Simulation summary

alpha-Si3N4 (P31c), interstitial Al | r²SCAN (remark: the spin is unsure; a lower state may be missing; the guest may have taken a host atom's site) | number of singly occupied orbitals in the +1 charge state: 0.0 | number of singly occupied orbitals in the 0 charge state: 1 | number of singly occupied orbitals in the -1 charge state: 0.0 | local magnetic moment on the Al atom in charge state 0, within its PAW sphere: 0.00 Bohr magnetons
4H-SiC (P63mc), As_i defect | r²SCAN (remark: the spin is unsure; a lower state may be missing; the guest may have taken a host atom's site) | number of singly occupied orbitals in the +5 charge state: 0.0 | number of singly occupied orbitals in the +2 charge state: 1 | number of singly occupied orbitals in the +1 charge state: 0.0 | number of singly occupied orbitals in the 0 charge state: 1 | number of singly occupied orbitals in the -1 charge state: 0.0
fluorite CeO2, Sc_Ce defect | r²SCAN (remark: the spin is unsure) | number of singly occupied orbitals in the +2 charge state: 1 | number of singly occupied orbitals in the +1 charge state: 0.0 | number of singly occupied orbitals in the -1 charge state: 0.0 | local magnetic moment on the Sc atom in charge state +2, within its PAW sphere: -0.01 Bohr magnetons
B-Ta2O5, Cd_Ta defect | r²SCAN | number of singly occupied orbitals in the +3 charge state: 0.0 | number of singly occupied orbitals in the +2 charge state: 1 | number of singly occupied orbitals in the +1 charge state: 0.0 | number of singly occupied orbitals in the -2 charge state: 1 | number of singly occupied orbitals in the -3 charge state: 0.0 | local magnetic moment on the Cd atom in charge state +2, within its PAW sphere: 0.01 Bohr magnetons
ordered Hf0.5Zr0.5O2 (P-1), B_i defect, alloy with an ordered atomic arrangement | r²SCAN (remark: the spin is unsure; a lower state may be missing) | number of singly occupied orbitals in the +3 charge state: 0.0 | number of singly occupied orbitals in the +1 charge state: 0.0 | number of singly occupied orbitals in the 0 charge state: 1 | number of singly occupied orbitals in the -1 charge state: 0.0 | local magnetic moment on the B atom in charge state 0, within its PAW sphere: 0.17 Bohr magnetons
rutile GeO2 (P42/mnm), As on O's site | r²SCAN | number of singly occupied orbitals in the +5 charge state: 0.0 | number of singly occupied orbitals in the +3 charge state: 0.0 | number of singly occupied orbitals in the +1 charge state: 0.0 | number of singly occupied orbitals in the 0 charge state: 1 | number of singly occupied orbitals in the -1 charge state: 0.0 | local magnetic moment on the As atom in charge state 0, within its PAW sphere: 0.43 Bohr magnetons
zircon-type ZrSiO4, W_i defect | r²SCAN (remark: the spin is unsure; a lower state may be missing) | number of singly occupied orbitals in the +6 charge state: 0.0 | number of singly occupied orbitals in the +5 charge state: 1 | number of singly occupied orbitals in the +2 charge state: 2 | number of singly occupied orbitals in the +1 charge state: 1 | number of singly occupied orbitals in the 0 charge state: 0.0 | number of singly occupied orbitals in the -1 charge state: 1
α-Al2O3, Ni_i defect | r²SCAN (remark: a lower state may be missing) | number of singly occupied orbitals in the +4 charge state: 0.0 | number of singly occupied orbitals in the +3 charge state: 1 | number of singly occupied orbitals in the +2 charge state: 2 | number of singly occupied orbitals in the +1 charge state: 1 | number of singly occupied orbitals in the 0 charge state: 0.0 | number of singly occupied orbitals in the -2 charge state: 0.0
B-Nb2O5 (C2/c), Mo_Nb defect | r²SCAN (remark: the spin is unsure) | number of singly occupied orbitals in the +1 charge state: 0.0 | number of singly occupied orbitals in the 0 charge state: 1 | number of singly occupied orbitals in the -1 charge state: 2 | number of singly occupied orbitals in the -2 charge state: 3 | local magnetic moment on the Mo atom in charge state 0, within its PAW sphere: 0.71 Bohr magnetons | local magnetic moment on the Mo atom in charge state -1, within its PAW sphere: 1.22 Bohr magnetons
alpha-GeTe (R3m), Cr on Ge's site | r2SCAN+rVV10 | number of singly occupied orbitals in the +1 charge state: 3 | number of singly occupied orbitals in the 0 charge state: 4 | number of singly occupied orbitals in the -1 charge state: 5 | local magnetic moment on the Cr atom in charge state +1, within its PAW sphere: 3.15 Bohr magnetons | local magnetic moment on the Cr atom in charge state 0, within its PAW sphere: 3.48 Bohr magnetons | local magnetic moment on the Cr atom in charge state -1, within its PAW sphere: 3.72 Bohr magnetons
ferroelectric orthorhombic ZrO2, Ca_Zr defect | r²SCAN | number of singly occupied orbitals in the 0 charge state: 0.0 | number of singly occupied orbitals in the -1 charge state: 1 | number of singly occupied orbitals in the -2 charge state: 0.0
YAG (Y3Al5O12) (Ia-3d), interstitial N | r²SCAN (remark: the spin is unsure; a lower state may be missing) | number of singly occupied orbitals in the +3 charge state: 0.0 | number of singly occupied orbitals in the +2 charge state: 1 | number of singly occupied orbitals in the +1 charge state: 0.0 | number of singly occupied orbitals in the 0 charge state: 1 | number of singly occupied orbitals in the -1 charge state: 0.0 | number of singly occupied orbitals in the -3 charge state: 0.0
GeAsSe (Pnna), Ni_i defect | r2SCAN+rVV10 (remark: a lower state may be missing) | number of singly occupied orbitals in the +1 charge state: 1 | number of singly occupied orbitals in the 0 charge state: 0.0 | local magnetic moment on the Ni atom in charge state +1, within its PAW sphere: 0.77 Bohr magnetons
zincite (ZnO), Mo_i defect | r²SCAN (remark: the spin is unsure; a lower state may be missing; the guest may have taken a host atom's site) | number of singly occupied orbitals in the +6 charge state: 0.0 | number of singly occupied orbitals in the +5 charge state: 1 | number of singly occupied orbitals in the +4 charge state: 2
Si2ON2 (Cmc21), Co on Si's site | r²SCAN | number of singly occupied orbitals in the +1 charge state: 0.0 | number of singly occupied orbitals in the 0 charge state: 5 | number of singly occupied orbitals in the -1 charge state: 4 | number of singly occupied orbitals in the -2 charge state: 3 | local magnetic moment on the Co atom in charge state 0, within its PAW sphere: 3.06 Bohr magnetons | local magnetic moment on the Co atom in charge state -1, within its PAW sphere: 2.91 Bohr magnetons
CuAu-ordered GaAlAs2 (P-4m2), C on Al's site, an ordered alloy | r²SCAN | number of singly occupied orbitals in the +1 charge state: 0.0 | number of singly occupied orbitals in the 0 charge state: 1 | number of singly occupied orbitals in the -1 charge state: 0.0 | local magnetic moment on the C atom in charge state 0, within its PAW sphere: 0.14 Bohr magnetons
c-Si, O_Si defect | r²SCAN | number of singly occupied orbitals in the 0 charge state: 0.0 | number of singly occupied orbitals in the -1 charge state: 1 | local magnetic moment on the O atom in charge state -1, within its PAW sphere: 0.01 Bohr magnetons
ordered In0.125Al0.875N (Cm), W_In defect, alloy with an ordered atomic arrangement | r²SCAN (remark: the spin is unsure) | number of singly occupied orbitals in the +3 charge state: 0.0 | number of singly occupied orbitals in the +2 charge state: 1 | number of singly occupied orbitals in the +1 charge state: 2 | number of singly occupied orbitals in the 0 charge state: 3 | number of singly occupied orbitals in the -1 charge state: 4 | local magnetic moment on the W atom in charge state +2, within its PAW sphere: 0.78 Bohr magnetons
beta-Ga2O3, Bi_Ga defect, Wyckoff letter i, multiplicity 4, bonded to 6 O, mean bond length 2.00 Å | r²SCAN | number of singly occupied orbitals in the +2 charge state: 0.0 | number of singly occupied orbitals in the +1 charge state: 1 | number of singly occupied orbitals in the 0 charge state: 0.0 | local magnetic moment on the Bi atom in charge state +1, within its PAW sphere: 0.15 Bohr magnetons
alpha-AlF3, Ru_i defect | r²SCAN (remark: the spin is unsure; a lower state may be missing) | number of singly occupied orbitals in the +2 charge state: 0.0 | number of singly occupied orbitals in the +1 charge state: 3 | number of singly occupied orbitals in the 0 charge state: 0.0 | number of singly occupied orbitals in the -1 charge state: 1 | number of singly occupied orbitals in the -2 charge state: 0.0 | local magnetic moment on the Ru atom in charge state +1, within its PAW sphere: 2.75 Bohr magnetons
ZnInGaO4 (R3m), Be_Ga defect | r²SCAN | number of singly occupied orbitals in the +1 charge state: 0.0 | number of singly occupied orbitals in the 0 charge state: 1 | number of singly occupied orbitals in the -1 charge state: 0.0
wurtzite CdSe, As_Cd defect | r2SCAN+rVV10 | number of singly occupied orbitals in the +2 charge state: 1 | number of singly occupied orbitals in the +1 charge state: 0.0 | number of singly occupied orbitals in the 0 charge state: 1 | local magnetic moment on the As atom in charge state +2, within its PAW sphere: 0.07 Bohr magnetons
rhombohedral YOF (R-3m), Ta_i defect | r²SCAN (remark: the spin is unsure; a lower state may be missing) | number of singly occupied orbitals in the +5 charge state: 0.0 | number of singly occupied orbitals in the +3 charge state: 2 | number of singly occupied orbitals in the +2 charge state: 1 | number of singly occupied orbitals in the +1 charge state: 0.0 | local magnetic moment on the Ta atom in charge state +3, within its PAW sphere: 1.17 Bohr magnetons | local magnetic moment on the Ta atom in charge state +2, within its PAW sphere: 0.58 Bohr magnetons
cubic AlP, Zr_Al defect | r²SCAN | number of singly occupied orbitals in the +1 charge state: 0.0 | number of singly occupied orbitals in the 0 charge state: 1
zinc-blende BP (F-43m), Fe_i defect | r²SCAN (remark: a lower state may be missing) | number of singly occupied orbitals in the +1 charge state: 3 | number of singly occupied orbitals in the 0 charge state: 2 | local magnetic moment on the Fe atom in charge state +1, within its PAW sphere: 2.13 Bohr magnetons | local magnetic moment on the Fe atom in charge state 0, within its PAW sphere: 1.61 Bohr magnetons
ferroelectric orthorhombic HfO2, B_O defect, Wyckoff 4a site, coordinated by 3 Hf and 1 O, mean neighbour distance 2.21 Å | r²SCAN | number of singly occupied orbitals in the -3 charge state: 0.0 | local magnetic moment on the B atom in charge state +2, within its PAW sphere: 0.25 Bohr magnetons | local magnetic moment on the B atom in charge state 0, within its PAW sphere: 0.28 Bohr magnetons
hawleyite (CdS), C_S defect | r²SCAN (remark: the spin is unsure) | number of singly occupied orbitals in the 0 charge state: 2 | number of singly occupied orbitals in the -1 charge state: 1 | number of singly occupied orbitals in the -2 charge state: 0.0 | local magnetic moment on the C atom in charge state 0, within its PAW sphere: 0.67 Bohr magnetons | local magnetic moment on the C atom in charge state -1, within its PAW sphere: 0.34 Bohr magnetons
2H-MoS2, N_i defect | r2SCAN+rVV10 (remark: the spin is unsure; a lower state may be missing) | number of singly occupied orbitals in the 0 charge state: 1 | number of singly occupied orbitals in the -1 charge state: 0.0 | local magnetic moment on the N atom in charge state 0, within its PAW sphere: 0.03 Bohr magnetons
cubic Y2O3, Zn_i defect | r²SCAN (remark: the spin is unsure; a lower state may be missing; the guest may have taken a host atom's site) | number of singly occupied orbitals in the -2 charge state: 0.0
ordered Ga0.125Al0.875N (Cm), Mo_i defect, alloy with an ordered atomic arrangement | r²SCAN (remark: the spin is unsure; a lower state may be missing; the guest may have taken a host atom's site) | number of singly occupied orbitals in the +5 charge state: 1 | local magnetic moment on the Mo atom in charge state +5, within its PAW sphere: 0.78 Bohr magnetons
zinc-blende BN, Mg_B defect | r²SCAN (remark: the spin is unsure) | number of singly occupied orbitals in the +1 charge state: 2 | number of singly occupied orbitals in the 0 charge state: 1 | number of singly occupied orbitals in the -1 charge state: 0.0 | local magnetic moment on the Mg atom in charge state +1, within its PAW sphere: 0.05 Bohr magnetons
zinc-blende AlAs (F-43m), interstitial Ta | r²SCAN (remark: the spin is unsure; a lower state may be missing) | number of singly occupied orbitals in the +2 charge state: 3 | number of singly occupied orbitals in the +1 charge state: 2 | number of singly occupied orbitals in the 0 charge state: 1 | local magnetic moment on the Ta atom in charge state +2, within its PAW sphere: 1.51 Bohr magnetons | local magnetic moment on the Ta atom in charge state +1, within its PAW sphere: 0.99 Bohr magnetons | local magnetic moment on the Ta atom in charge state 0, within its PAW sphere: 0.50 Bohr magnetons